Computed values

According to r²SCAN + Landauer transport, Sc at the (112̄1)[11̄00] symmetric tilt grain boundary in hcp Ru (substituting for Ru, 1.19 solute atoms per nm²) (remark: this method missed its lab check on pure metals' clean boundaries; may not be converged) has a ΔγGB (specific resistance change from the clean GB) of 0.103 fΩ m², a specific resistance (resistance × area) of 0.499 fΩ m², a mean reflection coefficient for electrons of 43.9 % and an area-normalized Landauer conductance of 0.8792 ×10¹⁵ S/m².
At the PBEsol level, the band of the O-H stretch of hydrogen-bonded OH bonded to Si (one mode per cell) at the reacting site after the step O-HfCl3* + N2H4 → O-HfCl2(NHNH2)* + HCl (earlier: HfCl4 binds at O-H and loses Cl as HCl) on α-cristobalite SiO2(101) with 4.9 single silanols per nm² (1.6 nm² cell) (remark: not checked against measurements; the product may have lower forms) shows an IIR per cell (E ⊥ surface) of 290 km/mol.
According to LC-ωPBE-D3(BJ)/SMD//B3LYP-D4, HF-induced Si–N scission of Si(OSiH₃)(NH₂)₂-NHSiH₃ (SiON cluster model) in water (3 further explicit waters, etchant at 1 mol/L, associative path) (remark: this method missed its lab check) has a ΔG(separated reactants → reactant complex) at 25 °C of 8.9 kJ/mol, a relative Gibbs energy of TS1 (Si-F formation, 25 °C, separated reactants taken as zero) of 13.4 kJ/mol, a ΔG for forming the first intermediate, an adduct, from the separate reactants at 25 °C of -39.6 kJ/mol, a Gibbs free energy of TS2 (Si–O bond formation and 2 H transfers) relative to the separated reactants at 25 °C of 22.1 kJ/mol, a Gibbs free energy of the second intermediate (adduct) relative to the separated reactants at 25 °C of -64.3 kJ/mol and a Gibbs free energy of the third intermediate (adduct) relative to the separated reactants at 25 °C of -27.8 kJ/mol.
According to rev-vdW-DF2//r²SCAN+rVV10, the etch step *Al + *NH2 + HCl(g) → *Al-Cl + NH3(g) (HCl turning NH2 into NH3) on AlN(0001), with NH2 on three in four of the top Al atoms and NH3 on the rest (1.00 nm² cell) (remark: not checked against measurements; a higher saddle may lie on the way; a lower path may exist; the polar slab has an unscreened field; the saddle covers only a later part of the step; the saddle may be that of another motion) has a forward barrier from the starting geometry of the path of 1.19 eV and a transition state energy ETS referenced to the free reactants of 0.32 eV.
At the PBEsol + dilute-defect thermodynamics level, Ta on Si's site in TaSi2 (P6222) (remark: not checked against measurements) shows an effective energy of formation of the defect at low temperature, stoichiometric crystal of 3.14 eV.
At the transition-state theory with Eckart tunneling on PW6B95-D3(BJ)//ωB97X-D3(BJ) level, the gas-phase oxygen transfer Ru(chd)(CO)2 + N2O → RuO(chd)(CO)2 + N2 (chd: 1,3-cyclohexadiene) (remark: the same calculation in ωB97M-V missed its lab check on rates; a lower saddle may exist) shows a base-10 logarithm of the limiting high-pressure rate constant k∞ in cm³ molecule⁻¹ s⁻¹ at 100 °C of -31.0, a base-10 logarithm of the limiting high-pressure rate constant k∞ in cm³ molecule⁻¹ s⁻¹ at 200 °C of -27.3, a base-10 logarithm of the limiting high-pressure rate constant k∞ in cm³ molecule⁻¹ s⁻¹ at 300 °C of -24.8 and a base-10 logarithm of the limiting high-pressure rate constant k∞ in cm³ molecule⁻¹ s⁻¹ at 400 °C of -23.1.
At the ωB97M-V//PBE0-D3(BJ) level, the gas-phase reaction SiMe3(NC4H8) + NH3 → SiMe3(NH2) + pyrrolidine (NC4H8: pyrrolidino) (remark: not checked against measurements) shows a ΔH(298 K) of reaction of 7.9 kJ/mol, a reaction Gibbs free energy at 298 K and 1 bar of -1 kJ/mol, a reaction Gibbs free energy at 500 K and 1 bar of -8 kJ/mol and a reaction Gibbs free energy at 700 K and 1 bar of -16 kJ/mol.
According to r²SCAN+rVV10, a freestanding Hf₀.₅Zr₀.₅O₂ membrane with (011) faces and 8 cation layers, derived from the polar oIII polymorph (Pca2_1) (polar axis c, Hf and Zr in alternate planes, with 3 HF taken up on each face per 37 Å² cell) (remark: not checked against measurements) has an avg. cation Bader charge, cation layer no. 1 from positive polar face of 2.70 e, an avg. cation Bader charge, cation layer no. 2 from positive polar face of 2.68 e, an avg. cation Bader charge, cation layer no. 3 from positive polar face of 2.67 e, an avg. cation Bader charge, cation layer no. 4 from positive polar face of 2.67 e, an avg. cation Bader charge, cation layer no. 5 from positive polar face of 2.67 e and an avg. cation Bader charge, cation layer no. 6 from positive polar face of 2.67 e.